Computed values

formula	system	theory	remark	result
amorphous In-Ga-Zn oxide (In:Ga:Zn = 1:1:2)	In atom (bonded to 4 O and 1 H; to 5 O without the defect; 2.21 Å from the defect) at an O vacancy holding one H (charge +1; as H on metal; the missing O was bonded to 1 In, 1 Ga and 2 Zn; nearest metals Zn at 2.0 Å, Zn at 2.0 Å, In at 2.2 Å, Ga at 2.5 Å and Zn at 3.4 Å)	r²SCAN	such values missed their lab check, which had only other elements; a learned potential made the glass	quadrupole coupling C_Q of ¹¹⁵In 224 MHz; field-gradient asymmetry η 0.13
amorphous HfO$_{2}$ surface at a coverage of 6.7 OH per nm²	O atom (bonded to H and C; donating an H bond to O) of intact adsorbed tBuCOOH, adsorbed at an areal density of 0.84/nm²	HSE06 ΔSCF on r2SCAN+rVV10 geometries	not checked against measurements; one small patch, and a learned potential made the glass; at best metastable, as a reacted form is lower	core-level O 1s binding-energy shift (relative to O bonded to H and C in gaseous tBuCOOH) -1.71 eV